compound & case & method & remark & result \\
\hline
subsurface Cl interstitial in TiN(100) & 1.4 Cl atoms/nm², most stable site 2.15 to 4.3 Å deep & rev-vdW-DF2 & - & z(Cl) − z(top atoms of clean surface) -2.99 Å; Cl–Ti NN distance 2.19 Å; Cl–N NN distance 2.27 Å; Bader charge on Cl -0.59 e \\
transition state for Cl diffusion into Cu(111) & 2.0 Cl atoms/nm², between its most stable site on the surface and that 2.15 to 4.3 Å deep & rev-vdW-DF2 & a whole plane shifted sideways, so it may depend on the slab's size; the saddle leads to a state with a displaced host atom & z(Cl) − z(top atoms of clean surface) -2.09 Å; Cl–Cu NN distance 2.31 Å \\
Cl incorporated interstitially just under the mixed Co–Si termination of CoSi(100) & 1.3 Cl atoms/nm², most stable site 2.15 to 4.3 Å deep & rev-vdW-DF2 & metastable, as a structure with a displaced host atom lies over 1 eV lower & z(Cl) − z(top atoms of clean surface) -3.29 Å; Cl–Co NN distance 1.97 Å; Cl–Si NN distance 2.09 Å; Bader charge on Cl -1.02 e \\